Computed values

## amorphous SiO$_2$ surface model (OH coverage = 4.1 nm⁻²), band of the Si-O stretch of O bonded to Hf and Si (mixed with the Si-O stretch of OH bonded to Si; the higher in wavenumber of 2 such; one mode per cell) at the reacting site after the step O-H* + O-Hf(C5H5)(NMe2)2* → (O)2Hf(C5H5)(NMe2)* + HNMe2 (earlier: HfCp(NMe2)3 binds at O-H and loses NMe2 as HNMe2), 1.5 nm² surface cell
rev-vdW-DF2 results
remark: one small patch, and a learned potential made the glass; the product may have lower forms
mean length of the stretching bonds: 1.630 Å